Formula & Symmetry & Case & Method & Remark & Result \\
\hline
aluminium nitride & - & Li$_{Al}$-O$_{N}$ associate, net charge 0, electron spin 1/2, roughly Cs local symmetry & r2SCAN on HSE06 geometries & - & total spin-up minus spin-down population of the Al atoms 0.00 electrons; total spin-up minus spin-down population of the Li atoms 0.02 electrons; total spin-up minus spin-down population of the N atoms 0.98 electrons; total spin-up minus spin-down population of the O atoms 0.00 electrons \\
OsAl & Pm-3m & Zr on Al's site, rich limits set by the pure elements or spontaneous vacancies, ignoring other compounds & PBEsol on r2SCAN geometries & not checked against measurements & defect formation energy of dissolved Zr, Os-rich chemical potentials, bulk Zr reference -0.82 eV; defect formation energy of dissolved Zr, Al-rich chemical potentials, bulk Zr reference -0.12 eV \\
carbon & Fd$\bar{3}$m, cubic & Si$_{C}$-V$_{C}$ associate, spin magnetic moments of 1 and 0 μB in charge states -1 and -2, respectively & HISS & such values missed their lab check & vertical optical emission energy, conduction band to defect, charge -1 before capture 3.20 eV; vertical absorption energy for exciting an electron from the defect at charge -2 to the conduction band 3.66 eV; vertical emission energy for radiative hole capture at charge state -2 2.36 eV; vertical photoionization energy for hole emission from charge state -1 2.82 eV \\
one additional Cl atom incorporated in an amorphous TiN matrix & - & in one cell, at the highest saddle of the easiest endless path, with nearby atoms Ti 2.34, Ti 2.39, Ti 2.44, N 2.55, N 2.60, Ti 2.62, N 2.68, Ti 2.97 Å away, without zero-point energy & r2SCAN & not checked against measurements; the glass itself settled at a site, which makes this unsure; a most stable site has a host atom moved to another place, and a lower one may have been missed; one hop may have a higher saddle; an unconverged hop may be higher; for H in metallic glasses such barriers are mostly above the measured ones; a learned potential made the glass & energy barrier to diffusion E$_{diff}$ 3.56 eV \\
the reaction Hf(N(CH3)2)(Cp)* → Hf(N(CH3)2)* + (Cp)* on Hf/N-terminated HfN(100) & - & - & RPBE//rev-vdW-DF2 & close to its periodic image, so may depend on the cell's size & forward activation barrier from the adsorbed reactant 2.14 eV \\
hydroxyl-covered (0001) face of alpha-Al$_2$O$_3$ with 15.3 bridged OH groups/nm² & - & band of the scissor of CH2 bonded to C and Si (one mode per cell) at the reacting site after the step O-H* + Si(nPr)Cl3 → O-Si(nPr)Cl2* + HCl, lateral cell size 1.4 nm² & PBEsol & such values missed their lab check in r2SCAN+rVV10; the product may have lower forms & ω$_{harm}$ 1369 cm-1 \\
MgZnO$_2$ & Pmc2$_1$, orthorhombic & Li$_{i}$, alloy with an ordered atomic arrangement & DD-RSH-CAM & - & d$_{NN}$(Li–O) at q = +1 1.93 Å \\
CH_Se in free-standing monolayer 1T-ZrSe$_2$ & - & - & HSE06 & depends on the cell's size; not checked against measurements & formation energy when neutral (from graphite, H2 gas and solid Se) 3.30 eV \\
a-GaZnO (Ga:Zn = 1:2) & - & Ga atom (neighbours O at 1.83, 1.84 and 1.87 Å; H at 1.62 Å; nearest metal Zn at 2.78 Å; 1.62 Å from the defect) at an O vacancy with one H 2.1 Å away (charge +1; as H on metal; the missing O was bonded to 3 Ga; the metals nearest to the vacant site are Ga at 1.9 Å, Ga at 2.2 Å, Ga at 2.4 Å, Zn at 2.6 Å and Zn at 2.7 Å) & LAK on r2SCAN geometries & such values missed their lab check; a learned potential made the glass; the sign means little, as η is near 1 & quadrupole interaction constant C_Q of the ⁷¹Ga nucleus 9.7 MHz; EFG tensor asymmetry 0.87 \\
[VO(C$_2$HO$_4$)(C$_2$H$_2$O$_4$)(OH)(H$_2$O)$_2$]⁺(aq) & - & distorted octahedral, singlet, ligand bound by 2 carboxyl O, protonated at carboxyl O ×3; ligand, in any protonation state: oxalate & B3LYP-D4/C-PCM with no outer waters & - & O–H bond length of the H with the most positive partial charge 0.974 Å; zero-point energy 411.8 kJ mol⁻¹; number of atoms directly bonded to the vanadium atom 6 \\
elemental silicon & - & N$_{i}$, q = -1, defect density 1×10²⁰ cm⁻³, without phonon-carrier scattering & r2SCAN + T-matrix and Boltzmann transport & this method missed its lab check on dopants that give free carriers; rough, as an atom is too loosely held to be harmonic; its structure depends on the supercell's size & average rate of phonon scattering by defects at 1 THz 0.11 ns⁻¹; average rate of phonon scattering by defects at 1.5 THz 0.72 ns⁻¹; average rate of phonon scattering by defects at 2 THz 1.2 ns⁻¹; average rate of phonon scattering by defects at 3 THz 41 ns⁻¹; average rate of phonon scattering by defects at 4 THz 92 ns⁻¹; average rate of phonon scattering by defects at 6 THz 71 ns⁻¹ \\
indium monophosphide & - & In$_{P}$, net charge -1, electron spin 1/2, roughly Cs local symmetry & DD-PBE0 on HSE06 geometries & - & total spin-up minus spin-down population of the In atoms 0.62 electrons; total spin-up minus spin-down population of the P atoms 0.38 electrons \\
the gas-phase protolysis TiHCl3 + H2 → TiH2Cl2 + HCl & - & - & ωB97X-D3(BJ) & - & d(Ti-Cl) for the reacting bond of reactant 1 2.16 Å; Ti–Cl Mayer bond order in the first reactant (reacting bond) 1.17; Ti partial charge in the first reactant (Hirshfeld scheme) 0.44 e; reacting H–H bond distance in reactant 2 0.76 Å; Mayer bond order (MBO) of the second reactant's reacting H–H bond 1.00 \\
amorphous multicomponent oxide with In, Ga and Zn cations in a mole ratio of 1:2:1 & - & O atom (bonded to 1 In and 2 Ga at 1.84 to 2.18 Å), no defects, quench #5 & LAK on r2SCAN geometries & such values missed their lab check; a learned potential made the glass & oxygen-17 quadrupolar coupling C_Q 5.25 MHz \\
a (111) superlattice of rock-salt MgO and ZnO & - & 3 and 1 cation planes in turn, stress-free, space group R-3m, pseudocubic axes a ≤ b ≤ c & LDA & not checked against measurements & cell parameter a 4.176 Å; unit-cell dimension b 4.176 Å; unit cell parameter c 4.176 Å; volume per formula unit 18.21 Å^3; largest absolute difference between a cell angle and 90° 0.1 deg \\
LiIr$_3$ & Imm2, orthorhombic & J ⟂ [11$\bar{1}$] within the (101) surface plane, single crystal, Fuchs-Sondheimer-type diffuse surfaces with p = 0 & r2SCAN + a Boltzmann size-effect model & not checked against measurements; its bulk resistivity comes from a calculation that missed its lab check & thin-film resistivity at 295 K and 5 nm thickness 26.3 μΩ cm; thin-film resistivity at 295 K and 10 nm thickness 22.0 μΩ cm; thin-film resistivity at 295 K and 20 nm thickness 19.6 μΩ cm \\
rock salt-type AlN:In,Gd (8.33% In, 8.33% Gd, relative to all cations) & - & zero stress, one Al$_{40}$In$_4$Gd$_4$N$_{48}$ special quasirandom structure (SQS) & HSE06 on r2SCAN+rVV10 geometries & this method missed its lab check; 4f levels left out & calculated band gap (counting any defect levels) 3.9 eV \\
Pd at the coincidence interface of Cu(111) with C-terminated 3C-SiC(-1-1-1) & - & substituting on the most open Cu site, one solute atom per 0.72 nm², matched at 13:9 surface cells, rotated by 13.9°, SiC strained by -1.4% and -1.4% & r2SCAN & not checked against measurements; an idealized interface, with no sites tried inside the SiC & solute binding energy relative to a substitutional site in bulk Cu, negative if bound 0.04 eV \\
OH/NH-terminated β-Si$_3$N$_4$(0001) with 6.0 OH nm⁻² and 6.0 NH nm⁻² & - & C atom (bonded to 3 H and In; one of 3 alike) of intact adsorbed InMe3, adsorbed at an areal density of 0.67/nm² & HSE06 ΔSCF on r2SCAN+rVV10 geometries & not checked against measurements; the surface is metastable, as it has a lower form & C 1s binding energy shift with respect to C bound to 3 H and one In in gaseous trimethylindium -0.60 eV \\
Fd-3m diamond containing 1.4×10²¹ cm⁻³ of substitutional Ge (0.781% of all C sites) & - & periodic dopants in charge state q = 0, undoped lattice parameters from r2SCAN, w/o SOC & HSE06 on r2SCAN geometries & not checked against measurements & cell volume times rms matrix element of the dopant potential between conduction states separated by 0.88 Å⁻¹ and lying 0.00 eV from the band edge 14 eV Å³ \\
α-cristobalite SiO$_2$(101) slab with single (Q3) silanols at a coverage of 4.9 nm⁻² & - & Zr atom (in a molecule with no bond to the surface; bonded to 4 N) of intact adsorbed Zr(NEtMe)4, adsorbed at an areal density of 0.61/nm² & PBEsol ΔSCF on r2SCAN+rVV10 geometries & its lab check passed, but had no case like this; its calibration, in a metal, may not carry over; at best metastable, as a reacted form is lower; less sure for a transition metal in a compound & BE(Zr 3d5/2) relative to E$_{vac}$ of the surface prior to adsorption (single-line experimental calibration) 185.14 eV \\
4H-carborundum & - & Be$_{Si}$-Ge$_{Si}$ associate, 4H polytype, charge -2, on the Si site with 4 C at 1.89 to 1.90 Å, atom: Be with 4 C at 1.87 to 1.92 Å, part of the defect & r2SCAN ΔSCF & such values missed their lab check, which had only other elements; functionals differ on Be's initial-state shifts & initial-state Be 1s binding-energy shift with respect to the Be_Si defect with charge -2 -0.08 eV; final-state contribution to the Be 1s core-level shift relative to Be on the Si site in charge state -2 0.01 eV \\
Si–N bond cleavage by aqueous OH⁻ in the silicon nitride cluster model SiF$_3$-N(SiH$_3$)$_2$ & - & associative path, 1 extra explicit water, 1 M etchant & DLPNO-CCSD(T)/CBS//B3LYP-D4 plus ωB97M-V/SMD solvation & this method missed its lab check; with so few waters the barrier may be far off; ωB97M-V's Si-N barriers are far below those from measured etch rates & free energy of activation ΔG$_{act}$ (25 °C, max. rise from reactants or any prior minimum) 97.2 kJ mol⁻¹; per-bond log10 TST rate (rate in s⁻¹) for 1 M etchant at T = 25 °C -4.2 \\
reaction Ni(acac)* → Ni* + acac* on Al-terminated Ni2Al3(10-11) & - & acac: acetylacetonate & RPBE//rev-vdW-DF2 & this method puts whole depositions too far uphill & reaction energy E$_{rxn}$, non-interacting separate adsorbates 0.10 eV \\